Calculated properties

1. monoclinic lutetium orthophosphate [P2_1/c, no. 14]: PBEsol shortest Lu–X distance (X any atom) 2.270 angstrom
2. tetragonal Sr3Nb2SnO9 [P4/mmm, no. 123]: MACE-MPA-0 (machine-learned potential) formation enthalpy -2.72 eV atom⁻¹